DFT results

Within r2SCAN and r2SCAN+rVV10, TlCdBr3 in No. 62 is found to have a highest LO frequency of the IR-active modes of 177 cm^-1. BiMg2SbO6 in No. 146 was studied in r2SCAN meta-GGA, where its highest LO frequency of the IR-active modes equals 685 cm^-1. Na2S in No. 62 was studied in r2SCAN meta-GGA, where its highest LO frequency of the IR-active modes equals 316 cm^-1. Ba2SmMoO6 in No. 2 was studied in r2SCAN+U and HSE06, where its highest LO frequency of the IR-active modes equals 740 cm^-1. alpha-NaFeO2-type KBiS2 was studied in r2SCAN and r2SCAN+rVV10, where its highest LO frequency of the IR-active modes equals 277 cm^-1. LTT La2NiO4 was studied in PBEsol+U, where its highest LO frequency of the IR-active modes equals 663 cm^-1. vacancy-ordered double perovskite Rb2PdBr6 was studied in r2SCAN and r2SCAN+rVV10, where its highest LO frequency of the IR-active modes equals 262 cm^-1. Within r2SCAN meta-GGA, KIO3 in No. 161 is found to have a highest LO frequency of the IR-active modes of 812 cm^-1. hexagonal Gd2O3 in P-3m1 was studied in GGA-PBEsol, where its highest LO frequency of the IR-active modes equals 586 cm^-1. SbBO4 in No. 141 was studied in r2SCAN meta-GGA, where its highest LO frequency of the IR-active modes equals 1148 cm^-1. NaZnAs in No. 129 was studied in r2SCAN meta-GGA, where its highest LO frequency of the IR-active modes equals 237 cm^-1. P2-NaCoO2 was studied in r2SCAN+U, where its highest LO frequency of the IR-active modes equals 680 cm^-1.